According to DFT-LDA, a sheet of BiSbSeTe2 (C2/m) (2 layers) has an electron affinity χ of 4.8 eV.

According to DFT-LDA, the (10-10) face of wurtzite zinc oxide (P6₃mc, no. 186) (8.4 Å slab) has a surface formation energy of 1.4 J m-2.

According to r²SCAN, the (10-10) face of 211 MAX phase Nb₂AlC (10.8 Å slab) has a work function Φ of 4.1 eV.

According to GGA-PBE, the (110) face of alpha-tin monosulfide (Pnma, no. 62) (3.8 Å slab) has an electron affinity χ of 4.2 eV. In the lab, SnS (Pnma) shows an electron affinity of 3.65 eV (single crystal, 300 K, XPS and IPES).

At the optB88-vdW level, trigonal MoSSe (P-3m1, no. 164) shows a volume per atom of 20 A^3/atom.

According to PBE+D3(BJ), the point defect Si_Ga (site 5 of 8) in trigonal ordered GaSe₀.₆₂₅S₀.₃₇₅ (P3m1, no. 156) (12.5% Si doping) has a lattice constant a of 3.704 Å, a cell parameter along the c axis of 31.06 Å, a ⟨d⟩ from the doped site to its 4 NNs of 2.398 Å and a ΔV_atom/V_atom of -0.971 %.

According to r2SCAN+D3(BJ), the (11-20) face of trigonal GaAl₂PAs₂ (P3m1, no. 156) (4.0 Å slab) has a calculated minimum direct band gap of 2.390 eV.

According to HSE03, monoclinic In₃Ga₃AlBN₈ (Cm, no. 8) (remark: doubtful: it includes the strain energy of another functional's geometry) has an alloy formation enthalpy from the Cm parent compounds In₃Ga₃Al₂N₈ and In₃Ga₃B₂N₈ of 43.77 meV/atom.

According to PET-OMat-S (machine-learned potential), Pd3Ir2PtGe3 (Pm) has a volume per atom of 15 A^3/atom.

At the GGA-PBE level, orthorhombic TiFeB₂ (Pmn2₁, no. 31) (remark: not the ground state) shows a lattice constant a of 3.017 Å, a cell parameter along the b axis of 5.583 Å, a cell parameter along the c axis of 4.384 Å, a mass density of 5.637 g/cm³, a mean distance to the closest neighbouring atom of 1.999 Å and a shortest interatomic distance of 1.782 Å.

According to HSE, rhombohedral Sc₃Al₂GaN₆ (R3, no. 146) has a calculated largest gap near E_F of 4.110 eV and a calculated electronic gap between occupied and empty levels of 4.110 eV.

At the PBEsol+U level, beta-cesium chromium trichloride (remark: not the ground state) shows a largest local magnetic moment (spin contribution) of 3.754 μB. In the lab, CsCrCl3 (phase not stated) shows an ordered moment of 3.2 μB (for Cr, neutron diffraction).

At the rSCAN level, a thin (11-20)-oriented layer of ordered In₀.₅Ga₀.₅N (slab thickness of about 8 Å, indexed in the ordered cell, In atoms nearest the surface replaced with Bi) shows a calculated minimum direct band gap of 1.751 eV.

According to MACE-MPA-0 (machine-learned potential), a neutral Ge-on-Si antisite in GeSi2O6 (C2) (36-atom cell, from the pure elements) has a formation energy E_f of 3.6 eV.

According to GGA-PBEsol, the (010) face of monoclinic TaWMo₃ (Cm, no. 8) (6.7 Å slab) has a DOS within ~0.2 eV of E_F of 0.968 states/eV per atom.

According to HSE, triclinic Ti₂SiGeN₄O₂ (P1, no. 1) (remark: doubtful: it includes the strain energy of another functional's geometry) has an alloy formation enthalpy from the Cc parent compounds TiGeN₂O and TiSiN₂O of 2.315 meV/atom.

At the PW91 level, rhombohedral InBP₂ (R3m, no. 160) shows a DOS within ~0.4 eV of E_F of 0.099 states/eV per atom.

According to r²SCAN, trigonal Sc₃CuRu₂ (P-3m1, no. 164) (remark: doubtful: it includes the strain energy of another functional's geometry) has a formation energy per atom of -0.5 eV atom⁻¹.

At the GGA-PBEsol level, an atomically thin sheet of zinc indium sulfide (ZnIn₂S₄) shows a lattice constant a of 3.858 Å and a thickness between the outermost atoms of 9.405 Å.

At the GFN1-xTB (tight binding) level, cubic Ge₇C (P-43m, no. 215) shows an incompressibility of 84 GPa.

According to GGA-PBE, a (101) film of BaMn2P2 (about 11 Å thick, with Sb for the outermost P) has a DOS within ~0.2 eV of E_F of 0.650 states/eV per atom, a spin polarization near E_F of -27.14 % and a largest local magnetic moment (spin contribution) of 2.965 μB.

According to DFT-LDA, monoclinic SnMoS₄ (Cm, no. 8) (remark: doubtful: it includes the strain energy of another functional's geometry) has a formation energy per atom of -0.5 eV atom⁻¹.

At the GGA-PBE level, the (100) face of tetragonal TiTaO₄ (I-4m2, no. 119) (5.9 Å slab) shows a work function Φ of 3.5 eV.

At the GGA-PBE level, the (100) face of orthorhombic GeTiO₄ (Cmmm, no. 65) (6.5 Å slab) shows an ionization potential (IP) of 7.8 eV.

According to GGA-PBE, hexagonal LiIr (P-6m2, no. 187) has a DOS within ~0.4 eV of E_F of 0.586 states/eV per atom.

At the GGA-PBE level, orthorhombic ordered Hf₀.₇₅Ti₀.₂₅O₂ (Fmm2, no. 42) shows a lattice constant a of 7.119 Å, a cell parameter along the b axis of 7.120 Å and a cell parameter along the c axis of 10.46 Å.

At the GGA-PBEsol level, the point defect Bi_Hf in tetragonal Ba₃ZrHf₂O₉ (P4/mmm, no. 123) (1-in-4 replacement) (remark: doubtful) shows a net spin magnetic moment per cell of 0.250 μB and a largest local magnetic moment (spin contribution) of 0.033 μB.

At the DFT-LDA level, the point defect Ga_Al (site 1 of 3) in monoclinic hafnium trialuminide (HfAl₃) (C2/m, no. 12) (1-in-24 replacement) shows a DOS within ~0.4 eV of E_F of 0.267 states/eV per atom.

At the MACE-MPA-0 (machine-learned potential) level, monoclinic ordered Sc₀.₅In₀.₅N (C2/m, no. 12) shows a volume per atom of 12 A^3/atom.

According to GGA-PBE, the point defect Ge_As (site 1 of 2) in trigonal In₃NAs₂ (P3m1, no. 156) (25% Ge doping) has a DOS within ~0.4 eV of E_F of 0.193 states/eV per atom.

At the r2SCAN+rVV10 level, an atomically thin sheet of monoclinic ordered MoS₁.₅Se₀.₅ (P2₁/m, no. 11) (number of layers: 1) shows a cleavage energy E_cl of 0.4 J m-2.

According to HSE, the point defect As_Se (next to 4 Pb and 2 Sn) in tetragonal PbSn₄Se₅ (I4/mmm, no. 139) (20% As doping) (remark: doubtful) has a net spin magnetic moment per cell of 0.006 μB and a largest local magnetic moment (spin contribution) of 0.001 μB.